Relaxed structures from a DFT study of these cases:
- bis(ethylcyclopentadienyl)ruthenium adsorbed on a full inhibitor layer of (3-aminopropyl)triethoxysilane (bound by APTES → SiC9H22NO3* + ½ H2; 1.3 per nm²) on bare Ru(0001)
- the reaction Ru(EtCp)2 → C14H17Ru* + H* (by C-H scission; Ru(EtCp)2 = bis(ethylcyclopentadienyl)ruthenium) at a full inhibitor layer of (3-aminopropyl)triethoxysilane (bound by APTES → SiC9H22NO3* + ½ H2; 1.3 per nm²) on bare Ru(0001)
- the reaction [C9H21NO3Si]H* + Ru(EtCp)2 → [C9H21NO3Si]Ru(EtCp)* + EtCpH (Ru(EtCp)2 = bis(ethylcyclopentadienyl)ruthenium) at a full inhibitor layer of (3-aminopropyl)triethoxysilane (bound by APTES → SiC9H22NO3* + ½ H2; 1.3 per nm²) on bare Ru(0001)
- bis(ethylcyclopentadienyl)ruthenium adsorbed on a full inhibitor layer of (3-aminopropyl)triethoxysilane (bound by APTES → SiC9H22NO3* + ½ H2; 1.3 per nm²), less one molecule per cell, on bare Ru(0001)
- the reaction Ru(EtCp)2 → C14H17Ru* + H* (by C-H scission; Ru(EtCp)2 = bis(ethylcyclopentadienyl)ruthenium) at a full inhibitor layer of (3-aminopropyl)triethoxysilane (bound by APTES → SiC9H22NO3* + ½ H2; 1.3 per nm²), less one molecule per cell, on bare Ru(0001)

They can include metastable forms and reference structures, such as a clean host or a free molecule. Learned potentials proposed many of the starting structures, and made any amorphous part.

A slab (C32H62N2O6Ru101Si2), relaxed in r2SCAN+rVV10 with the first 50 atoms held:
205
Lattice="13.485 0 0 -6.7425 11.6784 0 0 0 30" pbc="T T F"
Ru 0 1.557 6
Ru 2.697 1.557 6
Ru 5.394 1.557 6
Ru 8.091 1.557 6
Ru 10.788 1.557 6
Ru -1.349 3.893 6
Ru 1.348 3.893 6
Ru 4.045 3.893 6
Ru 6.742 3.893 6
Ru 9.439 3.893 6
Ru -2.697 6.229 6
Ru 0 6.229 6
Ru 2.697 6.229 6
Ru 5.394 6.229 6
Ru 8.091 6.229 6
Ru -4.046 8.564 6
Ru -1.349 8.564 6
Ru 1.348 8.564 6
Ru 4.045 8.564 6
Ru 6.742 8.564 6
Ru -5.394 10.9 6
Ru -2.697 10.9 6
Ru 0 10.9 6
Ru 2.697 10.9 6
Ru 5.394 10.9 6
Ru 1.348 0.779 8.126
Ru 4.045 0.779 8.126
Ru 6.742 0.779 8.126
Ru 9.439 0.779 8.126
Ru 12.136 0.779 8.126
Ru 0 3.114 8.126
Ru 2.697 3.114 8.126
Ru 5.394 3.114 8.126
Ru 8.091 3.114 8.126
Ru 10.788 3.114 8.126
Ru -1.349 5.45 8.126
Ru 1.348 5.45 8.126
Ru 4.045 5.45 8.126
Ru 6.742 5.45 8.126
Ru 9.439 5.45 8.126
Ru -2.697 7.786 8.126
Ru 0 7.786 8.126
Ru 2.697 7.786 8.126
Ru 5.394 7.786 8.126
Ru 8.091 7.786 8.126
Ru -4.046 10.121 8.126
Ru -1.349 10.121 8.126
Ru 1.348 10.121 8.126
Ru 4.045 10.121 8.126
Ru 6.742 10.121 8.126
Ru -0.002 1.562 10.249
Ru 5.391 1.565 10.242
Ru 8.076 1.569 10.25
Ru -1.343 3.906 10.242
Ru 1.348 3.896 10.246
Ru 4.05 3.894 10.239
Ru 6.746 3.892 10.246
Ru -4.051 8.562 10.242
Ru -5.393 10.901 10.247
Ru -2.693 10.892 10.228
Ru 5.378 10.892 10.244
Ru 2.694 1.554 10.251
Ru 10.789 1.559 10.253
Ru 9.423 3.891 10.25
Ru -2.688 6.232 10.255
Ru 0.004 6.231 10.258
Ru 2.701 6.231 10.255
Ru 5.4 6.225 10.266
Ru 8.089 6.229 10.262
Ru -1.349 8.558 10.266
Ru 1.348 8.57 10.258
Ru 4.036 8.573 10.253
Ru 6.743 8.565 10.252
Ru 0.001 10.896 10.25
Ru 2.702 10.889 10.254
Ru 1.392 0.8 12.286
Ru 4.015 0.768 12.285
Ru 6.706 0.767 12.33
Ru 9.417 0.778 12.275
Ru 12.154 0.796 12.315
Ru 0.014 3.09 12.276
Ru 2.717 3.079 12.284
Ru 5.35 3.119 12.28
Ru 10.806 3.124 12.259
Ru -1.348 5.429 12.332
Ru 1.404 5.425 12.323
Ru 4.059 5.437 12.282
Ru 9.441 5.462 12.287
Ru 5.411 7.747 12.311
Ru -2.735 7.809 12.349
Ru 0.032 7.812 12.339
Ru 2.716 7.811 12.317
Ru 8.074 7.796 12.281
Ru -4.036 10.145 12.283
Ru -1.352 10.129 12.272
Ru 1.358 10.103 12.292
Ru 6.768 10.125 12.313
Ru 8.102 3.089 12.369
Ru 6.746 5.454 12.355
Ru 4.052 10.16 12.51
H 4.049 8.557 13.423
C 5.198 10.974 14.078
H 9.389 0.871 14.235
H 9.809 5.432 14.364
N 6.443 0.753 14.493
C 8.498 2.878 14.512
C -1.49 5.182 14.485
N -2.706 8.048 14.542
H 9.462 3.405 14.593
H -1.342 4.099 14.639
O 1.396 5.322 14.576
H -1.741 8.356 14.625
H 6.494 9.185 14.576
C 6.363 10.255 14.645
H -0.967 11.672 14.619
C 12.091 0.654 14.688
H 11.356 1.444 14.685
H 3.389 4.942 14.735
H -3.295 8.861 14.693
H 5.958 1.605 14.769
O 6.826 5.251 14.754
H 5.339 6.645 14.799
O 0.06 7.608 14.759
H 2.025 2.811 14.855
H 1.299 9.209 14.916
C 8.775 1.453 14.985
C -2.828 5.597 15.082
Si -0.011 5.988 15.138
H 1.187 11.2 15.229
H 7.601 7.645 15.261
H -4.234 10.889 15.313
C 7.612 0.557 15.355
C 2.498 4.84 15.369
C -0.206 0.705 15.498
Si 7.405 3.917 15.542
C 6.06 6.216 15.506
C -6.314 11.11 15.474
C -2.978 7.02 15.57
C 0.805 8.513 15.603
C 2.279 3.398 15.748
H 9.471 1.445 15.834
H 10.396 4.955 15.93
H -3.998 7.151 15.922
H 0.144 1.58 16.024
H -0.881 9.792 16.035
C 6.961 7.279 16.072
H 1.585 7.96 16.135
C -5.008 10.731 16.084
H 3.189 2.967 16.168
O 6.126 3.076 16.167
H 2.608 5.487 16.246
H 5.494 5.701 16.292
H -5.018 9.656 16.298
Ru 5.185 10.928 16.35
H 7.326 0.713 16.402
H -2.312 7.191 16.426
H 6.373 8.119 16.44
H 1.469 3.298 16.475
C -0.13 9.204 16.573
H 2.402 10.196 16.565
O 0.134 5.987 16.787
O 8.175 4.559 16.869
H 7.586 6.884 16.873
H 2.211 0.898 17.115
H -0.633 4.078 17.107
H 4.185 8.28 17.122
H -0.636 8.467 17.198
H 0.42 9.878 17.231
C 3.273 10.315 17.183
H 9.842 3.401 17.268
H 4.627 3.85 17.345
C -4.652 11.515 17.339
H 4.622 1.318 17.371
C 5.543 3.258 17.454
C 4.236 9.302 17.468
C -0.465 5.023 17.643
H 9.915 0.789 17.819
C 8.912 3.731 17.754
H -3.715 11.158 17.771
C 3.696 11.523 17.82
H 8.342 2.821 17.999
H -1.45 5.389 17.96
C 5.224 1.91 18.062
H 6.219 3.831 18.097
H -5.438 11.419 18.091
H 7.25 9.03 18.242
H 6.136 1.354 18.286
C 5.267 9.869 18.288
H 1.397 4.421 18.543
C 4.926 11.247 18.488
H 5.721 7.11 18.702
C 0.42 4.8 18.848
H 9.763 5.426 18.757
C 6.418 9.154 18.94
H 4.66 2.031 18.99
C 9.222 4.512 19.011
H 12.245 0.271 19.074
H 0.572 5.738 19.385
H -0.034 4.078 19.529
H 8.302 4.796 19.523
C 6.026 7.789 19.501
H 9.835 3.921 19.694
H 6.796 9.788 19.748
H 6.868 7.328 20.022
H 5.194 7.877 20.201

A slab (C32H62N2O6Ru101Si2), relaxed in r2SCAN+rVV10 with the first 50 atoms held:
205
Lattice="13.485 0 0 -6.7425 11.6784 0 0 0 30" pbc="T T F"
Ru 0 1.557 6
Ru 2.697 1.557 6
Ru 5.394 1.557 6
Ru 8.091 1.557 6
Ru 10.788 1.557 6
Ru -1.349 3.893 6
Ru 1.348 3.893 6
Ru 4.045 3.893 6
Ru 6.742 3.893 6
Ru 9.439 3.893 6
Ru -2.697 6.229 6
Ru 0 6.229 6
Ru 2.697 6.229 6
Ru 5.394 6.229 6
Ru 8.091 6.229 6
Ru -4.046 8.564 6
Ru -1.349 8.564 6
Ru 1.348 8.564 6
Ru 4.045 8.564 6
Ru 6.742 8.564 6
Ru -5.394 10.9 6
Ru -2.697 10.9 6
Ru 0 10.9 6
Ru 2.697 10.9 6
Ru 5.394 10.9 6
Ru 1.348 0.779 8.126
Ru 4.045 0.779 8.126
Ru 6.742 0.779 8.126
Ru 9.439 0.779 8.126
Ru 12.136 0.779 8.126
Ru 0 3.114 8.126
Ru 2.697 3.114 8.126
Ru 5.394 3.114 8.126
Ru 8.091 3.114 8.126
Ru 10.788 3.114 8.126
Ru -1.349 5.45 8.126
Ru 1.348 5.45 8.126
Ru 4.045 5.45 8.126
Ru 6.742 5.45 8.126
Ru 9.439 5.45 8.126
Ru -2.697 7.786 8.126
Ru 0 7.786 8.126
Ru 2.697 7.786 8.126
Ru 5.394 7.786 8.126
Ru 8.091 7.786 8.126
Ru -4.046 10.121 8.126
Ru -1.349 10.121 8.126
Ru 1.348 10.121 8.126
Ru 4.045 10.121 8.126
Ru 6.742 10.121 8.126
Ru 5.391 1.565 10.243
Ru 8.077 1.57 10.248
Ru -1.342 3.905 10.246
Ru 1.35 3.896 10.25
Ru 4.049 3.895 10.241
Ru 6.745 3.892 10.248
Ru 9.423 3.89 10.248
Ru -4.051 8.564 10.24
Ru -2.693 10.893 10.228
Ru -0.003 10.896 10.245
Ru 5.382 10.893 10.24
Ru -0.002 1.56 10.253
Ru 2.693 1.555 10.253
Ru 10.793 1.556 10.254
Ru -2.687 6.232 10.253
Ru 0.005 6.229 10.261
Ru 2.702 6.225 10.257
Ru 5.399 6.221 10.267
Ru 8.087 6.228 10.258
Ru -1.348 8.558 10.262
Ru 1.351 8.567 10.265
Ru 4.038 8.571 10.252
Ru 6.74 8.566 10.252
Ru -5.395 10.9 10.251
Ru 2.698 10.888 10.256
Ru 1.391 0.799 12.291
Ru 4.016 0.769 12.286
Ru 6.71 0.766 12.322
Ru 9.418 0.786 12.274
Ru 12.156 0.788 12.318
Ru 0.016 3.09 12.28
Ru 2.721 3.082 12.287
Ru 5.349 3.121 12.286
Ru 10.808 3.122 12.262
Ru -1.355 5.432 12.338
Ru 1.396 5.425 12.334
Ru 4.062 5.447 12.288
Ru 9.443 5.462 12.281
Ru 5.4 7.749 12.283
Ru -2.735 7.814 12.34
Ru 0.022 7.809 12.34
Ru 2.734 7.793 12.31
Ru 8.08 7.799 12.275
Ru -4.038 10.148 12.283
Ru -1.352 10.128 12.27
Ru 1.342 10.101 12.305
Ru 6.759 10.113 12.327
Ru 8.112 3.085 12.368
Ru 6.749 5.452 12.36
Ru 4.072 10.139 12.471
H 2.706 9.345 13.416
C 5.207 10.854 14.087
H 9.405 0.808 14.23
H 9.757 5.431 14.329
N 6.454 0.749 14.476
C 8.57 2.848 14.501
C -1.546 5.218 14.496
N -2.707 8.066 14.519
H 9.551 3.347 14.575
O 1.348 5.345 14.601
H -1.723 8.296 14.635
H 6.438 9.036 14.643
H -0.963 11.674 14.606
C 12.123 0.529 14.685
H 11.41 1.34 14.655
H 5.981 1.612 14.743
H -1.399 4.136 14.659
O 7.091 5.334 14.747
H -3.236 8.921 14.664
C 6.336 10.108 14.681
H 3.259 4.683 14.821
H 4.795 6.591 14.803
H 7.234 7.343 14.813
O 0.041 7.63 14.795
C 8.804 1.414 14.974
H 1.74 2.733 14.955
H 1.3 9.211 15.031
C -2.9 5.626 15.062
Si -0.064 6.008 15.16
C 7.614 0.552 15.347
H -4.262 10.714 15.329
H 1.168 11.185 15.251
C 2.351 4.729 15.433
C -0.18 0.562 15.504
Si 7.483 3.918 15.503
C 6.836 6.555 15.465
C -3.09 7.056 15.522
C 7.155 10.948 15.512
C 5.366 6.753 15.725
C 0.782 8.502 15.68
H 9.497 1.386 15.827
C 1.912 3.348 15.846
H -4.142 7.203 15.764
H 10.31 4.993 15.914
H 0.189 1.433 16.02
O 6.126 3.108 15.968
H 5.185 7.781 16.041
H -0.883 9.805 16.119
C -5.027 10.535 16.105
H 1.54 7.918 16.21
H 2.53 5.379 16.295
H -5.05 9.453 16.284
H 7.322 0.74 16.389
H 2.679 2.861 16.449
H 0.991 3.394 16.431
H 7.41 6.545 16.395
H -2.515 7.233 16.442
Ru 5.168 10.865 16.397
H 5.001 6.071 16.497
C -0.157 9.181 16.651
O 0.071 5.973 16.81
H 4.49 3.929 16.891
O 8.172 4.46 16.917
H 2.28 10.804 16.919
H 4.454 1.399 16.99
H 2.136 0.672 17.21
C 5.371 3.336 17.152
H -0.995 4.226 17.174
H -0.694 8.441 17.245
H 3.588 8.483 17.184
H 9.833 3.3 17.317
H 0.4 9.82 17.338
C 3.227 10.67 17.412
C -4.64 11.272 17.378
C 3.929 9.441 17.547
C 4.958 2.007 17.744
C -0.7 5.157 17.679
H -3.653 10.96 17.727
C 8.87 3.571 17.774
H 6.528 8.104 17.828
H 8.304 2.636 17.906
H 5.961 3.92 17.868
H -1.627 5.684 17.942
C 10.745 0.019 18.03
H 10.478 1.062 18.113
H 5.826 1.453 18.108
C 5.154 9.685 18.248
H -5.363 11.08 18.173
C 5.188 11.087 18.546
H 4.27 2.153 18.581
H 1.01 4.309 18.676
C 6.156 8.663 18.69
C 0.098 4.854 18.927
H 9.648 5.173 18.976
C 9.094 4.242 19.11
H 7.02 9.179 19.119
H 5.976 11.592 19.085
H 4.74 7.128 19.275
H 0.38 5.78 19.431
H -0.491 4.247 19.618
H 8.14 4.479 19.585
C 5.576 7.68 19.708
H 9.661 3.591 19.779
H 6.331 6.957 20.025
H 5.208 8.202 20.593

A slab (C18H44N2O6Ru100Si2), relaxed in r2SCAN+rVV10 with the first 50 atoms held:
172
Lattice="13.485 0 0 -6.7425 11.6784 0 0 0 27.5" pbc="T T F"
Ru 0 1.557 6
Ru 2.697 1.557 6
Ru 5.394 1.557 6
Ru 8.091 1.557 6
Ru 10.788 1.557 6
Ru -1.349 3.893 6
Ru 1.348 3.893 6
Ru 4.045 3.893 6
Ru 6.742 3.893 6
Ru 9.439 3.893 6
Ru -2.697 6.229 6
Ru 0 6.229 6
Ru 2.697 6.229 6
Ru 5.394 6.229 6
Ru 8.091 6.229 6
Ru -4.046 8.564 6
Ru -1.349 8.564 6
Ru 1.348 8.564 6
Ru 4.045 8.564 6
Ru 6.742 8.564 6
Ru -5.394 10.9 6
Ru -2.697 10.9 6
Ru 0 10.9 6
Ru 2.697 10.9 6
Ru 5.394 10.9 6
Ru 1.348 0.779 8.126
Ru 4.045 0.779 8.126
Ru 6.742 0.779 8.126
Ru 9.439 0.779 8.126
Ru 12.136 0.779 8.126
Ru 0 3.114 8.126
Ru 2.697 3.114 8.126
Ru 5.394 3.114 8.126
Ru 8.091 3.114 8.126
Ru 10.788 3.114 8.126
Ru -1.349 5.45 8.126
Ru 1.348 5.45 8.126
Ru 4.045 5.45 8.126
Ru 6.742 5.45 8.126
Ru 9.439 5.45 8.126
Ru -2.697 7.786 8.126
Ru 0 7.786 8.126
Ru 2.697 7.786 8.126
Ru 5.394 7.786 8.126
Ru 8.091 7.786 8.126
Ru -4.046 10.121 8.126
Ru -1.349 10.121 8.126
Ru 1.348 10.121 8.126
Ru 4.045 10.121 8.126
Ru 6.742 10.121 8.126
Ru 2.697 1.557 10.249
Ru 1.351 3.892 10.247
Ru 4.047 3.894 10.248
Ru 9.425 3.887 10.248
Ru -4.055 8.564 10.248
Ru 6.742 8.564 10.245
Ru -5.397 10.904 10.246
Ru -2.694 10.898 10.224
Ru 0 10.896 10.243
Ru 5.394 10.9 10.24
Ru -0.004 1.555 10.254
Ru 5.395 1.563 10.253
Ru 8.085 1.566 10.25
Ru 10.795 1.556 10.252
Ru -1.343 3.904 10.257
Ru 6.742 3.891 10.257
Ru -2.687 6.234 10.255
Ru 0.003 6.225 10.265
Ru 2.698 6.223 10.264
Ru 5.394 6.226 10.266
Ru 8.081 6.228 10.26
Ru -1.344 8.559 10.263
Ru 1.351 8.564 10.261
Ru 4.046 8.561 10.261
Ru 2.7 10.898 10.256
Ru 6.742 0.747 12.332
Ru 1.358 0.776 12.303
Ru 4.019 0.766 12.293
Ru 9.461 0.761 12.299
Ru 12.15 0.771 12.301
Ru -0.001 3.065 12.292
Ru 2.724 3.08 12.29
Ru 5.349 3.113 12.301
Ru 10.822 3.096 12.271
Ru -1.381 5.439 12.347
Ru 1.381 5.409 12.342
Ru 4.049 5.453 12.295
Ru 9.44 5.469 12.279
Ru -2.733 7.83 12.333
Ru 0.029 7.809 12.342
Ru 2.736 7.802 12.295
Ru 5.387 7.801 12.297
Ru 8.066 7.824 12.284
Ru -1.351 10.136 12.265
Ru 1.369 10.099 12.286
Ru 4.056 10.107 12.308
Ru 6.744 10.124 12.303
Ru -4.066 10.154 12.283
Ru 8.114 3.096 12.364
Ru 6.736 5.454 12.364
H 9.559 1.051 14.258
H 9.63 5.583 14.306
N 6.623 0.636 14.494
C 8.498 2.966 14.517
C -1.674 5.292 14.515
N -2.702 8.161 14.503
H 9.41 3.569 14.602
O 1.223 5.238 14.614
H -1.708 8.335 14.645
H -3.183 9.05 14.621
H -0.704 11.494 14.64
H 6.058 1.451 14.738
H -1.572 4.208 14.686
O 6.897 5.386 14.683
H 6.588 7.397 14.729
O 0.079 7.611 14.72
H 0.736 2.567 14.833
H 2.802 3.973 14.804
H 1.453 9.116 14.813
C 8.882 1.57 15.002
C -3.027 5.749 15.05
H 4.385 6.198 15.087
Si -0.143 6.011 15.153
C 7.787 0.599 15.39
Si 7.235 3.933 15.418
C 1.934 4.264 15.41
C 6.477 6.558 15.428
H 1.458 11.268 15.372
C -3.185 7.187 15.497
C 0.972 8.429 15.519
O 5.849 3.06 15.606
C 1.082 3.065 15.748
H -4.245 7.385 15.67
H 3.89 1.318 15.895
H 9.573 1.627 15.857
H 10.141 5.124 15.896
C 5.054 6.451 15.917
H 1.753 7.794 15.947
H -0.562 9.808 16.145
H 1.672 2.336 16.308
H 2.287 4.776 16.311
H 7.169 6.696 16.262
H 4.739 7.42 16.313
H 7.449 0.81 16.415
H 0.214 3.338 16.351
H -2.655 7.348 16.446
H 4.194 3.701 16.637
C 0.197 9.158 16.591
C 4.994 2.965 16.742
H 4.957 5.707 16.709
C 4.406 1.573 16.825
O 0.031 6.029 16.795
O 7.692 4.433 16.931
H 5.179 0.824 17.011
H 9.468 3.419 17.238
H 0.871 9.781 17.183
H -1.4 4.615 17.305
H -0.295 8.452 17.26
H 3.685 1.521 17.645
H 5.557 3.215 17.649
C 8.558 3.702 17.783
C -0.82 5.429 17.759
H 8.073 2.77 18.107
H -1.541 6.177 18.115
H 0.706 4.148 18.578
H 9.41 5.472 18.656
C 0.007 4.916 18.916
C 8.911 4.556 18.979
H 0.582 5.73 19.359
H 8.012 4.836 19.53
H 9.578 4.014 19.653
H -0.637 4.485 19.684

A slab (C23H40NO3Ru101Si), relaxed in r2SCAN+rVV10 with the first 50 atoms held:
169
Lattice="13.485 0 0 -6.7425 11.6784 0 0 0 27.5" pbc="T T F"
Ru 0 1.557 6
Ru 2.697 1.557 6
Ru 5.394 1.557 6
Ru 8.091 1.557 6
Ru 10.788 1.557 6
Ru -1.349 3.893 6
Ru 1.348 3.893 6
Ru 4.045 3.893 6
Ru 6.742 3.893 6
Ru 9.439 3.893 6
Ru -2.697 6.229 6
Ru 0 6.229 6
Ru 2.697 6.229 6
Ru 5.394 6.229 6
Ru 8.091 6.229 6
Ru -4.046 8.564 6
Ru -1.349 8.564 6
Ru 1.348 8.564 6
Ru 4.045 8.564 6
Ru 6.742 8.564 6
Ru -5.394 10.9 6
Ru -2.697 10.9 6
Ru 0 10.9 6
Ru 2.697 10.9 6
Ru 5.394 10.9 6
Ru 1.348 0.779 8.126
Ru 4.045 0.779 8.126
Ru 6.742 0.779 8.126
Ru 9.439 0.779 8.126
Ru 12.136 0.779 8.126
Ru 0 3.114 8.126
Ru 2.697 3.114 8.126
Ru 5.394 3.114 8.126
Ru 8.091 3.114 8.126
Ru 10.788 3.114 8.126
Ru -1.349 5.45 8.126
Ru 1.348 5.45 8.126
Ru 4.045 5.45 8.126
Ru 6.742 5.45 8.126
Ru 9.439 5.45 8.126
Ru -2.697 7.786 8.126
Ru 0 7.786 8.126
Ru 2.697 7.786 8.126
Ru 5.394 7.786 8.126
Ru 8.091 7.786 8.126
Ru -4.046 10.121 8.126
Ru -1.349 10.121 8.126
Ru 1.348 10.121 8.126
Ru 4.045 10.121 8.126
Ru 6.742 10.121 8.126
Ru 8.085 1.576 10.243
Ru 10.799 1.559 10.247
Ru -0.004 6.217 10.217
Ru 5.388 6.229 10.244
Ru 8.088 6.225 10.25
Ru -4.044 8.56 10.243
Ru -1.355 8.57 10.249
Ru 4.045 8.567 10.25
Ru 6.748 8.565 10.245
Ru -5.414 10.913 10.229
Ru 2.699 10.89 10.233
Ru 5.392 10.897 10.248
Ru 0.006 1.558 10.253
Ru 2.702 1.555 10.251
Ru 5.4 1.552 10.273
Ru -1.348 3.886 10.257
Ru 1.351 3.888 10.253
Ru 4.051 3.893 10.258
Ru 6.739 3.897 10.271
Ru 9.429 3.885 10.259
Ru -2.691 6.233 10.255
Ru 2.701 6.225 10.252
Ru 1.345 8.553 10.264
Ru -2.691 10.9 10.261
Ru 0.006 10.898 10.269
Ru 1.355 0.788 12.298
Ru 4.01 0.801 12.292
Ru 9.473 0.761 12.267
Ru 12.15 0.776 12.304
Ru 0.002 3.111 12.309
Ru 2.678 3.118 12.293
Ru 5.368 3.109 12.349
Ru 8.136 3.141 12.344
Ru 10.832 3.12 12.291
Ru -1.337 5.433 12.291
Ru 1.346 5.421 12.292
Ru 4.036 5.442 12.276
Ru 9.479 5.445 12.286
Ru -0.024 7.75 12.336
Ru 5.41 7.815 12.277
Ru 8.067 7.781 12.277
Ru -4.108 10.123 12.317
Ru 1.341 10.087 12.299
Ru 4.065 10.142 12.282
Ru 6.73 10.136 12.291
Ru 6.809 0.786 12.357
Ru 6.715 5.501 12.352
Ru -2.679 7.764 12.369
Ru 2.679 7.789 12.353
Ru -1.329 10.158 12.419
C -2.958 9.48 14.08
H 9.3 0.382 14.227
H 3.518 7.446 14.186
H -4.052 9.839 14.191
N 7.235 0.69 14.528
C 8.414 3.39 14.467
C -2.659 8.103 14.511
Ru 0.65 8.639 14.547
C -1.926 10.387 14.539
H 9.042 4.295 14.578
H 1.885 5.26 14.626
O 5.465 3.094 14.706
H 8.82 7.33 14.68
H 5.95 8.242 14.661
H 0.225 11.401 14.716
H 3.516 3.729 14.771
O 6.632 5.559 14.766
C 2.724 7.885 14.824
H -2.176 11.418 14.758
C 8.628 0.864 14.984
H 3.385 1.307 15.046
H 6.59 1.304 15.023
H 4.658 6.109 14.963
H 3.421 10.009 14.961
H 10.163 2.305 15.127
Si 6.83 3.953 15.143
H -0.516 5.504 15.23
C 9.078 2.281 15.287
H -3.423 6.273 15.322
C -3.728 7.326 15.26
C -1.367 8.227 15.263
C 2.777 9.226 15.341
C -1.037 9.628 15.422
C 4.222 3.24 15.453
C 5.601 6.269 15.497
C 1.6 5.643 15.622
C 1.791 7.123 15.633
C 5.934 7.728 15.634
H 8.804 0.239 15.865
C 3.692 1.909 15.906
H 0.183 4.05 15.939
C 0.207 5.142 15.966
H -1.235 7.524 16.076
H 6.914 7.861 16.091
H 4.407 3.889 16.309
H 2.329 5.204 16.32
H 5.184 8.216 16.259
H 8.921 2.46 16.36
C 1.908 9.302 16.441
H -0.717 10.066 16.364
H 4.427 1.367 16.506
H 2.8 2.07 16.518
H 5.508 5.812 16.487
C 1.293 8.033 16.614
H -4.35 8.915 16.611
C -3.999 7.881 16.662
O 6.752 3.811 16.789
H -0.11 5.465 16.963
H 1.702 10.18 17.035
H 8.643 4.609 17.134
H 8.726 7.291 17.178
H -3.097 7.868 17.278
H 0.565 7.794 17.375
C 7.675 4.487 17.639
H 7.294 5.495 17.849
H 8.238 2.714 18.721
C 7.839 3.709 18.923
H 6.875 3.597 19.423
H 8.523 4.226 19.598

A slab (C23H40NO3Ru101Si), relaxed in r2SCAN+rVV10 with the first 50 atoms held:
169
Lattice="13.485 0 0 -6.7425 11.6784 0 0 0 27.5" pbc="T T F"
Ru 0 1.557 6
Ru 2.697 1.557 6
Ru 5.394 1.557 6
Ru 8.091 1.557 6
Ru 10.788 1.557 6
Ru -1.349 3.893 6
Ru 1.348 3.893 6
Ru 4.045 3.893 6
Ru 6.742 3.893 6
Ru 9.439 3.893 6
Ru -2.697 6.229 6
Ru 0 6.229 6
Ru 2.697 6.229 6
Ru 5.394 6.229 6
Ru 8.091 6.229 6
Ru -4.046 8.564 6
Ru -1.349 8.564 6
Ru 1.348 8.564 6
Ru 4.045 8.564 6
Ru 6.742 8.564 6
Ru -5.394 10.9 6
Ru -2.697 10.9 6
Ru 0 10.9 6
Ru 2.697 10.9 6
Ru 5.394 10.9 6
Ru 1.348 0.779 8.126
Ru 4.045 0.779 8.126
Ru 6.742 0.779 8.126
Ru 9.439 0.779 8.126
Ru 12.136 0.779 8.126
Ru 0 3.114 8.126
Ru 2.697 3.114 8.126
Ru 5.394 3.114 8.126
Ru 8.091 3.114 8.126
Ru 10.788 3.114 8.126
Ru -1.349 5.45 8.126
Ru 1.348 5.45 8.126
Ru 4.045 5.45 8.126
Ru 6.742 5.45 8.126
Ru 9.439 5.45 8.126
Ru -2.697 7.786 8.126
Ru 0 7.786 8.126
Ru 2.697 7.786 8.126
Ru 5.394 7.786 8.126
Ru 8.091 7.786 8.126
Ru -4.046 10.121 8.126
Ru -1.349 10.121 8.126
Ru 1.348 10.121 8.126
Ru 4.045 10.121 8.126
Ru 6.742 10.121 8.126
Ru 8.095 1.569 10.248
Ru 10.799 1.555 10.246
Ru -2.692 6.23 10.243
Ru -0.001 6.23 10.235
Ru 2.703 6.225 10.248
Ru 5.396 6.225 10.247
Ru 8.093 6.233 10.245
Ru -4.052 8.56 10.235
Ru -1.364 8.568 10.217
Ru 4.053 8.567 10.246
Ru 6.741 8.565 10.244
Ru -2.702 10.904 10.248
Ru 0.003 1.555 10.257
Ru 2.699 1.559 10.254
Ru 5.398 1.558 10.266
Ru -1.338 3.892 10.262
Ru 1.353 3.89 10.259
Ru 4.047 3.895 10.256
Ru 6.74 3.89 10.263
Ru 9.429 3.888 10.254
Ru 1.344 8.574 10.254
Ru -5.403 10.903 10.259
Ru 0.007 10.897 10.261
Ru 2.695 10.895 10.272
Ru 5.397 10.901 10.253
Ru 1.361 0.774 12.306
Ru 4.005 0.789 12.29
Ru 6.79 0.757 12.335
Ru 9.478 0.763 12.295
Ru 12.152 0.776 12.309
Ru 0.007 3.104 12.316
Ru 2.681 3.115 12.299
Ru 5.363 3.112 12.341
Ru 8.126 3.124 12.337
Ru 10.835 3.132 12.281
Ru -1.332 5.419 12.289
Ru 1.344 5.466 12.324
Ru 4.031 5.457 12.274
Ru 6.755 5.486 12.338
Ru 9.473 5.451 12.275
Ru 0.014 7.762 12.301
Ru 2.682 7.778 12.307
Ru 5.396 7.799 12.278
Ru 8.056 7.796 12.277
Ru -4.085 10.104 12.317
Ru -1.357 10.125 12.316
Ru 1.37 10.07 12.346
Ru 4.068 10.125 12.308
Ru 6.73 10.118 12.307
Ru -2.654 7.748 12.375
C -2.835 9.041 14.207
H 9.717 1.43 14.297
H -3.87 9.387 14.409
C -1.713 9.963 14.442
N 6.844 0.674 14.506
C 8.41 3.169 14.492
C -2.419 7.682 14.541
Ru 1.094 7.996 14.541
O 5.449 3.189 14.648
H 9.156 3.965 14.64
H 5.329 6.839 14.58
H -0.313 11.44 14.64
H 3.441 3.585 14.736
O 6.857 5.499 14.685
H 3.313 5.988 14.721
H 6.14 1.366 14.751
H 9.18 6.678 14.795
H 4.02 8.604 14.88
H -2.017 10.918 14.869
C 8.986 1.864 15.032
H 3.722 1.164 15.113
Si 6.883 3.899 15.144
H -2.894 5.686 15.122
C -1.07 7.818 15.165
H 7.379 8.108 15.183
C -0.688 9.191 15.205
C -3.312 6.692 15.259
C 2.816 6.754 15.299
C 7.999 0.782 15.415
C 4.218 3.226 15.425
C 6.008 6.464 15.356
C 3.195 8.13 15.392
H 1.761 11.491 15.401
H 1.252 4.535 15.548
C 3.877 1.858 15.949
H 9.633 2.045 15.903
H -0.885 7.131 15.978
C 6.796 7.595 15.954
H 5.412 5.953 16.118
C 1.68 6.525 16.13
H -0.255 9.666 16.081
H 4.34 3.945 16.236
C 2.309 8.762 16.303
H 7.617 0.962 16.429
C 1.044 5.199 16.394
H -0.045 5.301 16.428
H 6.1 8.322 16.38
H 2.938 1.903 16.504
H 4.658 1.479 16.614
H 2.345 9.795 16.609
H 7.46 7.251 16.745
O 6.672 3.815 16.778
C -3.441 6.994 16.757
C 1.389 7.777 16.757
H -3.811 8.01 16.919
H 9.354 6.299 17.237
H 8.681 4.013 17.261
H -2.482 6.906 17.271
H 0.57 7.954 17.44
C 7.692 4.094 17.73
H 2.617 4.45 17.7
C 1.533 4.578 17.705
H 1.075 3.599 17.863
H 7.574 5.128 18.076
H 7.726 2.108 18.562
H 1.281 5.213 18.558
C 7.576 3.137 18.893
H 6.587 3.211 19.348
H 8.326 3.367 19.652
